{"formula": "Si–N bond-breaking reaction between H2PO4⁻ and a cluster mimicking silicon nitride (Si(OH)2F-NHSiH3) under aqueous conditions", "case": "associative pathway, 3 additional explicit waters, etchant concentration 1 mol/L", "xc": "ωB97M-V/SMD//B3LYP-D4", "remark": "this method missed its lab check; the change with temperature is unreliable; ωB97M-V's Si-N barriers are far below those from measured etch rates", "overall free-energy barrier ΔG‡ (80 °C, largest climb from the reactants or any earlier minimum) [kJ/mol]": 51.0, "log₁₀(k_TST/s⁻¹) per bond (80 °C, [etchant] = 1 M)": 5.3, "overall free-energy barrier ΔG‡ (160 °C, largest climb from the reactants or any earlier minimum) [kJ/mol]": 68.6, "log₁₀(k_TST/s⁻¹) per bond (160 °C, [etchant] = 1 M)": 4.7}
{"formula": "the aqueous cleavage of the Si-Si bond of SiH(SiH3)2-SiH3 (a cluster model of silicon) by water", "case": "2 further explicit waters, in pure water, direct path with no adduct", "xc": "ωB97M-V/SMD//B3LYP-D4", "remark": "this method missed its lab check; the change with temperature is unreliable", "overall free-energy barrier ΔG‡ (80 °C, largest climb from the reactants or any earlier minimum) [kJ/mol]": 160.5, "log₁₀(k_TST/s⁻¹) per bond (pure H₂O, 80 °C)": -10.9, "overall free-energy barrier ΔG‡ (160 °C, largest climb from the reactants or any earlier minimum) [kJ/mol]": 173.3, "log₁₀(k_TST/s⁻¹) per bond (pure H₂O, 160 °C)": -7.9}
{"formula": "the aqueous cleavage of the Ge-Si bond of GeH2-Si on an edge of a ten-atom cage cut from silicon and capped with H, as on a (100) face, with Si elsewhere (a cluster model of SiGe) by water", "case": "3 further explicit waters, in pure water, direct path with no adduct", "xc": "ωB97M-V/SMD//B3LYP-D4", "remark": "this method missed its lab check; the change with temperature is unreliable; rough, as its top isn't a saddle; ωB97M-V's barriers for Ge and SiGe are far above those from measured etch rates", "overall free-energy barrier ΔG‡ (80 °C, largest climb from the reactants or any earlier minimum) [kJ/mol]": 181.3, "log₁₀(k_TST/s⁻¹) per bond (pure H₂O, 80 °C)": -14.0, "overall free-energy barrier ΔG‡ (160 °C, largest climb from the reactants or any earlier minimum) [kJ/mol]": 194.0, "log₁₀(k_TST/s⁻¹) per bond (pure H₂O, 160 °C)": -10.4}
{"formula": "Si–N bond-breaking reaction between H3PO4 and Si(NH2)3-NH2 (silicon nitride in the cluster approximation) under aqueous conditions", "case": "associative pathway, 4 additional explicit waters, etchant concentration 1 mol/L", "xc": "ωB97M-V/SMD//B3LYP-D4", "remark": "this method missed its lab check; the change with temperature is unreliable; ωB97M-V's Si-N barriers are far below those from measured etch rates", "overall free-energy barrier ΔG‡ (80 °C, largest climb from the reactants or any earlier minimum) [kJ/mol]": 49.8, "log₁₀(k_TST/s⁻¹) per bond (80 °C, [etchant] = 1 M)": 5.5, "overall free-energy barrier ΔG‡ (160 °C, largest climb from the reactants or any earlier minimum) [kJ/mol]": 51.1, "log₁₀(k_TST/s⁻¹) per bond (160 °C, [etchant] = 1 M)": 6.8}
{"formula": "reaction in which H2SO5 oxidizes the Si-Si bond of the silicon model cluster SiH2F-SiH3 in water", "case": "3 additional explicit water molecules, 1 M preassociated etchant, stepwise oxidation", "xc": "ωB97M-V/SMD//B3LYP-D4", "remark": "this method missed its lab check; the change with temperature is unreliable", "overall free-energy barrier ΔG‡ (80 °C, largest climb from the reactants or any earlier minimum) [kJ/mol]": 101.1, "log10 of the pseudo-first-order Eyring rate constant per bond in s⁻¹ at 80 °C and 1 mol/L preassociated etchant": -2.1, "overall free-energy barrier ΔG‡ (130 °C, largest climb from the reactants or any earlier minimum) [kJ/mol]": 109.8, "log10 of the pseudo-first-order Eyring rate constant per bond in s⁻¹ at 130 °C and 1 mol/L preassociated etchant": -1.3}
{"formula": "Ge–Si bond oxidation in Ge(OH)3-SiH3 (SiGe cluster model) by aqueous H2SO5", "case": "3 additional explicit water molecules, 1 M preassociated etchant, stepwise oxidation", "xc": "ωB97M-V/SMD//B3LYP-D4", "remark": "this method missed its lab check; the change with temperature is unreliable; ωB97M-V's barriers for Ge and SiGe are far above those from measured etch rates", "overall free-energy barrier ΔG‡ (80 °C, largest climb from the reactants or any earlier minimum) [kJ/mol]": 81.7, "log10 of the pseudo-first-order Eyring rate constant per bond in s⁻¹ at 80 °C and 1 mol/L preassociated etchant": 0.8, "overall free-energy barrier ΔG‡ (130 °C, largest climb from the reactants or any earlier minimum) [kJ/mol]": 92.3, "log10 of the pseudo-first-order Eyring rate constant per bond in s⁻¹ at 130 °C and 1 mol/L preassociated etchant": 1.0}
{"formula": "reaction Si(SiH3)F2-SiH3 + OH⁻ (Si-Si cleavage, aqueous, Si cluster model)", "case": "no additional explicit H2O molecules, 1 mol/L etchant, associative route", "xc": "ωB97M-V/SMD//B3LYP-D4", "remark": "this method missed its lab check; the change with temperature is unreliable; with so few waters the barrier may be far off", "overall free-energy barrier ΔG‡ (80 °C, largest climb from the reactants or any earlier minimum) [kJ/mol]": 34.2, "log₁₀(k_TST/s⁻¹) per bond (80 °C, [etchant] = 1 M)": 7.8}
{"formula": "attack of HBr on Sn(CH3)(OH)2-OSn(OH)2CH3 (a cluster representing a tin-oxo resist) that breaks the Sn–O bond in water", "case": "explicit solvation by 3 extra waters, 1 molar etchant in preassociated form, bond from metal to entering group formed first", "xc": "ωB97M-V/SMD//B3LYP-D4", "remark": "this method missed its lab check; the change with temperature is unreliable; the metal has fewer neighbors than in many solids, so may react far more easily than its film; the metal may hold too few waters; ωB97M-V's barriers on metals are below measured ones; forms with a further bridge, which can be much lower, were left out", "overall free-energy barrier ΔG‡ (80 °C, largest climb from the reactants or any earlier minimum) [kJ/mol]": 22.4, "log10 of the pseudo-first-order Eyring rate constant per bond in s⁻¹ at 80 °C and 1 mol/L preassociated etchant": 9.6}
{"formula": "the aqueous oxidation of the Si-Si bond of SiH-Si at a corner of a ten-atom cage cut from silicon and capped with H, as on a (111) face (a cluster model of silicon) by H2O2 with HCl", "case": "3 further explicit waters, etchant at 1 mol/L, its parts already together, one-step oxidation", "xc": "ωB97M-V/SMD//B3LYP-D4", "remark": "this method missed its lab check; the change with temperature is unreliable", "overall free-energy barrier ΔG‡ (80 °C, largest climb from the reactants or any earlier minimum) [kJ/mol]": 142.1, "log10 of the pseudo-first-order Eyring rate constant per bond in s⁻¹ at 80 °C and 1 mol/L preassociated etchant": -8.2}
{"formula": "aqueous cleavage of the Si-O bond of Si(C(CH3)3)(CH3)2-OSiH3 (a cluster model of a silylated oxide or low-k film) by OH⁻", "case": "associative pathway, 3 additional explicit waters, etchant concentration 1 mol/L", "xc": "ωB97M-V/SMD//B3LYP-D4", "remark": "this method missed its lab check; the change with temperature is unreliable", "overall free-energy barrier ΔG‡ (80 °C, largest climb from the reactants or any earlier minimum) [kJ/mol]": 98.1, "log₁₀(k_TST/s⁻¹) per bond (80 °C, [etchant] = 1 M)": -1.6}
{"formula": "cleavage of the Si-N bond in Si(NH2)3-NH2 (a Si3N4 model cluster) by aqueous F⁻", "case": "associative pathway, 6 additional explicit waters, etchant concentration 1 mol/L", "xc": "ωB97M-V/SMD//B3LYP-D4", "remark": "this method missed its lab check; the change with temperature is unreliable; ωB97M-V's Si-N barriers are far below those from measured etch rates", "overall free-energy barrier ΔG‡ (80 °C, largest climb from the reactants or any earlier minimum) [kJ/mol]": 55.1, "log₁₀(k_TST/s⁻¹) per bond (80 °C, [etchant] = 1 M)": 4.7}
{"formula": "acid hydrolysis of the Si–Ge bond in the SiGe cluster model SiH2(OH)-GeH3 by aqueous H3O⁺", "case": "3 additional explicit water molecules, 1 M etchant, direct pathway without adduct formation", "xc": "ωB97M-V/SMD//B3LYP-D4", "remark": "this method missed its lab check; the change with temperature is unreliable; probably too high, as the hydronium must stay beside the bond; ωB97M-V's barriers for Ge and SiGe are far above those from measured etch rates", "overall free-energy barrier ΔG‡ (80 °C, largest climb from the reactants or any earlier minimum) [kJ/mol]": 140.6, "log₁₀(k_TST/s⁻¹) per bond (80 °C, [etchant] = 1 M)": -7.9, "overall free-energy barrier ΔG‡ (160 °C, largest climb from the reactants or any earlier minimum) [kJ/mol]": 156.5, "log₁₀(k_TST/s⁻¹) per bond (160 °C, [etchant] = 1 M)": -5.9}